Crystal, Case, Theory, Remark, Transition-state interatomic distance of the W–F bond broken in the reaction [angstrom], Lower bound on the imaginary frequency of the transition state [cm⁻¹]
Co(0001) clean surface, "reaction WF6 → WF5* + F* (dissociative adsorption), 0.84 nm² supercell", r²SCAN+rVV10, the saddle covers only a later part of the step, 2.79, 100